{"formula": "ScCoNiGe2", "sg": "No. 119", "xc": "PET-OMat-S (machine-learned potential)", "shear modulus (Hill average) [GPa]": 46.69, "Young's modulus (Hill average) [GPa]": 124.7, "elastic constant C11 [GPa]": 155.6, "elastic constant C12 [GPa]": 92.05, "elastic constant C13 [GPa]": 113.1, "elastic constant C33 [GPa]": 213.7}
{"formula": "Zr4CoAg", "sg": "No. 124", "case": "Hf-on-Zr substitution, 1 in 16", "xc": "optB88-vdW", "computed gap between filled and empty levels [eV]": 0.000}
{"formula": "HfB12", "sg": "Fm-3m", "xc": "HSE06", "remark": "doubtful: it includes the strain energy of another functional's geometry", "formation energy [eV per atom]": -0.19}
{"formula": "Ba3OS2", "sg": "No. 164", "xc": "B1WC", "computed widest gap near the Fermi level [eV]": 3.055, "computed gap between filled and empty levels [eV]": 3.055}
{"formula": "Ta3Ru", "sg": "No. 225", "case": "(110) surface plane, 9.0 Å film", "xc": "TASK", "density of states within about 0.2 eV of the Fermi level [states/eV per atom]": 0.814}
{"formula": "MnGa12", "sg": "No. 204", "case": "Co-on-Mn substitution, 1 in 4", "xc": "PET-OMat-S (machine-learned potential)", "substitution energy [eV]": 0.04}
{"formula": "Ag2SbTe2Se", "sg": "No. 36", "xc": "r²SCAN+rVV10", "density of states within about 0.4 eV of the Fermi level [states/eV per atom]": 0.642}
{"formula": "BaPt2GeBi", "sg": "No. 11", "case": "(100) surface plane, 9.5 Å film", "xc": "r2SCAN", "mean distance to the nearest neighbour [Å]": 2.674, "distance between the film's outermost nuclei [Å]": 7.802, "shortest distance between two atoms [Å]": 2.419}
{"formula": "NiAlS2", "sg": "No. 122", "case": "(110) surface plane, 7.3 Å film", "xc": "PBEsol", "mean distance to the nearest neighbour [Å]": 2.204, "distance between the film's outermost nuclei [Å]": 6.346, "shortest distance between two atoms [Å]": 2.147}
{"formula": "UPdIn", "sg": "No. 189", "case": "(10-10) surface plane, 6.2 Å film", "xc": "PBEsol", "density of states within about 0.2 eV of the Fermi level [states/eV per atom]": 2.772, "spin polarisation near the Fermi level [%]": 72.42, "largest spin moment on one atom [μB]": 2.442}
{"formula": "Ba2LaO3", "sg": "No. 71", "xc": "BEEF-vdW", "density of states within about 0.2 eV of the Fermi level [states/eV per atom]": 0.294}
{"formula": "Ge2Sn2STe3", "sg": "No. 99", "xc": "r2SCAN", "volume [Å³ per atom]": 28.3}
{"formula": "AgIn4", "sg": "I4/m", "case": "(001) surface, 7.3 Å film", "xc": "r2SCAN", "remark": "doubtful: the cell's symmetry or starting geometry may have kept it from a lower structure", "surface energy [J/m²]": 0.32}
{"formula": "Sr2Pt4Ga3Sn", "sg": "No. 115", "case": "Pb-on-Sn substitution, 1 in 4", "xc": "r2SCAN", "lattice constant a [Å]": 4.483, "lattice constant c [Å]": 10.30, "mean distance from the doped site to its 4 nearest neighbours [Å]": 2.720, "change in volume per atom [%]": 0.544}
{"formula": "Hg2Zn3Se5", "sg": "No. 44", "case": "(100) surface plane, 8.2 Å film", "xc": "PBEsol", "ionization potential [eV]": 5.54}
{"formula": "La4Zr3O12", "sg": "No. 148", "case": "N-on-O substitution (4-fold site), 1 in 24", "xc": "r²SCAN+D3(BJ)-ATM", "net spin moment of the cell [μB]": 1, "largest spin moment on one atom [μB]": 0.704}
{"formula": "Mn2FePtNi2", "sg": "P4mm", "case": "(110) surface, 7.7 Å film", "xc": "HSE06", "computed band gap [eV]": 0.00}
{"formula": "TaRuCo2", "sg": "No. 139", "xc": "r2SCAN", "computed band gap [eV]": 0.00}
{"formula": "Mn2HfWO8", "sg": "No. 65", "case": "(010) surface plane, 10.5 Å film", "xc": "r²SCAN+rVV10", "remark": "not the ground state", "largest spin moment on one atom [μB]": 3.469}
{"formula": "wurtzite-derived Mg2SbN3", "case": "(100) surface plane, 15.4 Å film", "xc": "PBEsol", "surface energy [J/m²]": 1.33}
{"formula": "ZrPt7Si2", "sg": "No. 139", "case": "(100) surface plane, 7.9 Å film", "xc": "optB88-vdW", "remark": "doubtful: it includes the strain energy of another functional's geometry", "surface energy [J/m²]": 2.08}
{"formula": "NiCu4", "sg": "No. 87", "xc": "OFR2", "density of states within about 0.2 eV of the Fermi level [states/eV per atom]": 0.428}
{"formula": "La2Co2Si", "sg": "No. 166", "case": "neutral native La interstitial, 35-atom cell", "xc": "LDA", "density of states within about 0.4 eV of the Fermi level [states/eV per atom]": 1.056}
{"formula": "Pt2Sn", "sg": "I4/mmm", "case": "(100) surface, 9.8 Å film", "xc": "HSE06", "density of states within about 0.2 eV of the Fermi level [states/eV per atom]": 0.330}